barium copper phosphide (BaCu2P4) [Fddd], electron carriers by r2SCAN with spin–orbit coupling (remark: The undoped crystal's own electrons and holes change the coefficient by 10 μV/K or more up to 10²¹ per cm³ at 300 K, up to 10²¹ at 600 K and up to 10²¹ at 900 K, and the second set's often at heavier doping and lower temperature too. Those values, of which some even have their sign reversed, hang on the overlap, and on giving electrons and holes the same relaxation time. r2SCAN can close a real gap. HSE06 gives these bands no gap) → S at carrier concentration 1e+19 cm⁻³ and T = 300 K -1 μV/K
tantalum platinum telluride (TaPtTe5) [Cmcm], free holes by r2SCAN with spin–orbit coupling (remark: The undoped crystal's own electrons and holes change the coefficient by 10 μV/K or more up to 10²¹ per cm³ at 300 K, up to 10²¹ at 600 K and up to 10²¹ at 900 K, and the second set's often at heavier doping and lower temperature too. Those values hang on the overlap, and on giving electrons and holes the same relaxation time. r2SCAN can close a real gap) → S at carrier concentration 1e+18 cm⁻³ and T = 300 K 3 μV/K, S at carrier concentration 1e+19 cm⁻³ and T = 300 K 3 μV/K, S at carrier concentration 1e+20 cm⁻³ and T = 300 K 3 μV/K, S at carrier concentration 1e+21 cm⁻³ and T = 300 K 0 μV/K
strontium rhodium boride (Sr3Rh8B6) [Fmmm], electron carriers by r2SCAN with spin–orbit coupling (remark: The undoped crystal's own electrons and holes change the coefficient by 10 μV/K or more up to 10²¹ per cm³ at 300 K, up to 10²¹ at 600 K and up to 10²¹ at 900 K, and the second set's often at heavier doping and lower temperature too. Those values, of which some even have their sign reversed, hang on the overlap, and on giving electrons and holes the same relaxation time. r2SCAN can close a real gap) → S at carrier concentration 1e+18 cm⁻³ and T = 300 K 3 μV/K, S at carrier concentration 1e+19 cm⁻³ and T = 300 K 3 μV/K
intermetallic CaGaSn [P63/mmc], free holes by r2SCAN with spin–orbit coupling (remark: The undoped crystal's own electrons and holes change the coefficient by 10 μV/K or more up to 10²⁰ per cm³ at 300 K, up to 10²⁰ at 600 K and up to 10²¹ at 900 K, and the second set's often at heavier doping and lower temperature too. Those values, of which some even have their sign reversed, hang on the overlap, and on giving electrons and holes the same relaxation time. r2SCAN can close a real gap. HSE06 gives these bands no gap) → S at carrier concentration 1e+20 cm⁻³ and T = 300 K -9 μV/K
AlBBaF2O3 [P-62c], electron carriers by HSE06 with spin–orbit coupling → S at carrier concentration 1e+18 cm⁻³ and T = 300 K -391 μV/K, S at carrier concentration 1e+20 cm⁻³ and T = 300 K -62 μV/K
Mg5SeTe4 [P3m1], electron carriers by r2SCAN with spin–orbit coupling → S at carrier concentration 1e+18 cm⁻³ and T = 300 K -343 μV/K, S at carrier concentration 1e+19 cm⁻³ and T = 300 K -149 μV/K, S at carrier concentration 1e+20 cm⁻³ and T = 300 K -22 μV/K
HfZr2Se6 [P-3m1], holes by r2SCAN with spin–orbit coupling (remark: The undoped crystal's own electrons and holes change the coefficient by 10 μV/K or more up to 10¹⁸ per cm³ at 600 K and up to 10¹⁹ at 900 K, and the second set's often at heavier doping and lower temperature too. Those values hang on the gap, and on giving electrons and holes the same relaxation time. r2SCAN usually makes a gap too narrow. HSE06 gives these bands a gap of 0.82 eV) → S at carrier concentration 1e+21 cm⁻³ and T = 300 K 31 μV/K
lutetium scandium oxide (Lu3ScO6) [R-3], free holes by HSE06 with spin–orbit coupling → S at carrier concentration 1e+18 cm⁻³ and T = 300 K 726 μV/K, S at carrier concentration 1e+19 cm⁻³ and T = 300 K 528 μV/K, S at carrier concentration 1e+20 cm⁻³ and T = 300 K 334 μV/K, S at carrier concentration 1e+21 cm⁻³ and T = 300 K 161 μV/K
B6ClK3O10 [R3m], free holes by HSE06 with spin–orbit coupling (remark: The holes are so heavy that they may hop rather than move in bands, which the calculation assumes) → S at carrier concentration 1e+18 cm⁻³ and T = 300 K 784 μV/K, S at carrier concentration 1e+19 cm⁻³ and T = 300 K 585 μV/K, S at carrier concentration 1e+20 cm⁻³ and T = 300 K 387 μV/K, S at carrier concentration 1e+21 cm⁻³ and T = 300 K 189 μV/K
LiHC2O2 [P-1], free holes by HSE06 with spin–orbit coupling → S at carrier concentration 1e+18 cm⁻³ and T = 300 K 726 μV/K, S at carrier concentration 1e+19 cm⁻³ and T = 300 K 527 μV/K, S at carrier concentration 1e+20 cm⁻³ and T = 300 K 329 μV/K, S at carrier concentration 1e+21 cm⁻³ and T = 300 K 129 μV/K
potassium gold arsenide (K5AuAs2) [P63/mmc], electron carriers by HSE06 with spin–orbit coupling → S at carrier concentration 1e+20 cm⁻³ and T = 300 K -41 μV/K
strontium calcium bismuth sulfide (Sr2Ca2Bi2S) [I4/mmm], free holes by HSE06 with spin–orbit coupling → S at carrier concentration 1e+18 cm⁻³ and T = 300 K 328 μV/K, S at carrier concentration 1e+19 cm⁻³ and T = 300 K 163 μV/K, S at carrier concentration 1e+20 cm⁻³ and T = 300 K 73 μV/K
GeHfTe [P4/nmm], electron carriers by HSE06 with spin–orbit coupling → S at carrier concentration 1e+18 cm⁻³ and T = 300 K 2 μV/K, S at carrier concentration 1e+19 cm⁻³ and T = 300 K 2 μV/K, S at carrier concentration 1e+20 cm⁻³ and T = 300 K 2 μV/K
barium zinc germanide (BaZnGe) [P63/mmc], free holes by HSE06 with spin–orbit coupling → S at carrier concentration 1e+20 cm⁻³ and T = 300 K 1 μV/K
Li3Zn2Sn4 [P63/mmc], holes by HSE06 with spin–orbit coupling → S at carrier concentration 1e+18 cm⁻³ and T = 300 K 6 μV/K, S at carrier concentration 1e+19 cm⁻³ and T = 300 K 6 μV/K, S at carrier concentration 1e+20 cm⁻³ and T = 300 K 6 μV/K
CoInO6Te [P312], free holes by HSE06 with spin–orbit coupling → S at carrier concentration 1e+18 cm⁻³ and T = 300 K 730 μV/K, S at carrier concentration 1e+19 cm⁻³ and T = 300 K 531 μV/K, S at carrier concentration 1e+20 cm⁻³ and T = 300 K 336 μV/K, S at carrier concentration 1e+21 cm⁻³ and T = 300 K 163 μV/K